First-principles data

When gaseous SiClBr3⁻ (doublet, anion of: tribromochlorosilane) is calculated with ωB97X-D3(BJ), the minimum Br atomic spin population (Hirshfeld) is 0.06 and the highest Hirshfeld-partitioned spin population at a single Br center is 0.23.